r2SCAN+D3(BJ) run on Na2CN2(100) (space group #12), thickness t = 14.2 Å finished: conduction band minimum below the vacuum level = 1.30 eV
r2SCAN+D3(BJ)-ATM run on In4GaAs4Sb(010) (space group #8), thickness t = 6.5 Å finished: conduction band minimum below the vacuum level = 4.46 eV
LAK run on Mg2HfO4(110) (space group #12), thickness t = 12.6 Å finished: conduction band minimum below the vacuum level = 2.42 eV
DFT-PBEsol run on ordered PbSe0.6Te0.4(010) (space group #71), thickness t = 6.3 Å finished: conduction band minimum below the vacuum level = 3.46 eV